Computed values

At the DFT-r2SCAN level, SrPdH4 (Immm, No. 71) shows a static dielectric constant of 11.4.

At the DFT-PBEsol level, ScIn4N5 (I4/m) (remark: doubtful) shows a static dielectric constant of 45.5.

At the N12 level, SrCaBi2O6 (R3, No. 146) shows a static dielectric constant of 19.6.

At the DFT-r2SCAN level, LiNaNb2O6 (Pmm2) shows a static dielectric constant of 55.9.

According to DFT-PBEsol, KAgAl2S4 (I-42m) has a static dielectric constant of 7.7.

According to DFT-PBEsol, LiMgTlF4 (I4mm, No. 107) has a static dielectric constant of 17.7.

According to DFT-PBEsol, ZnCdGeSe4 (I-4, No. 82) has a static dielectric constant of 10.6.

At the DFT-PBEsol level, KRhS2 (P-3m1, No. 164) (remark: doubtful) shows a static dielectric constant of 11.9.

According to DFT-PBEsol, RbH (P6_3/mmc, No. 194) (in the unit cell of CsH) has a static dielectric constant of 10.2.

According to DFT-r2SCAN, InAl2Ga3N6 (P1, No. 1) has a static dielectric constant of 9.8.

At the DFT-r2SCAN level, Be2CdZn2S5 (R3m, No. 160) (external pressure of 12 GPa) shows a static dielectric constant of 7.8.

According to DFT-PBEsol, MgBiO3 (R3, No. 146) has a static dielectric constant of 20.4.

According to r2SCAN+D3(BJ)-ATM, Hf2Pt2GeSn (R3m, No. 160) has a static dielectric constant of 18.8.

According to DFT-r2SCAN, Cs2HgGeSe4 (I-42m, No. 121) (-3.6% [110] uniaxial strain, lateral dimensions fixed) has a static dielectric constant of 9.4.

According to DFT-PBEsol, SnSiO4 (P2/c) has a static dielectric constant of 13.2.

At the DFT-PBEsol level, CsRbH4N2 (Pm, No. 6) ((001) biaxial strain, ε = -3%) shows a static dielectric constant of 16.2.

At the DFT-PBEsol level, Ga3AlPAs3 (Pmm2, No. 25) (remark: doubtful) shows a static dielectric constant of 13.9.

Experimentally, unstrained Li2O (Fm-3m) has a static permittivity of 6 (at 7-15 GHz, before irradiation, microwave cavity perturbation). According to DFT-PBEsol, Li2O (Fm-3m) (+0.8% biaxial strain in the (110) plane) has a static dielectric constant of 7.6.

At the DFT-PBEsol level, CsSiO6I (P312, No. 149) shows a static dielectric constant of 7.5.

At the DFT-r2SCAN level, Zn3PI3 (Pm) shows a static dielectric constant of 9.0.

According to DFT-PBEsol, Al5C3N (P6_3mc, No. 186) (ε_[11-20] = -1%, uniaxial) has a static dielectric constant of 15.2.

According to DFT-PBEsol, LiYSSe (R3m, No. 160) has a static dielectric constant of 17.8.

Measurements on unstrained MgO (halite, Fm-3m) find a static permittivity of 9.7. At the DFT (LDA) level, MgO (+1.5% [001]/[110] shear strain) shows a static dielectric constant of 9.3.

At the r2SCAN+D3(BJ) level, Hg3GeO4 (P1) shows a static dielectric constant of 10.4.